DFT results

PBEsol run on Co grain-boundary diffusion in fcc Rh along the Σ5 (310)[001] symmetric tilt boundary (remark: the same calculation in r2SCAN missed its lab check; may depend on the cell's width) finished: E_m of the Co interstitial/interstitialcy along [001] = 1.60 eV, E_m of the Co interstitial/interstitialcy along [1-30] = 1.16 eV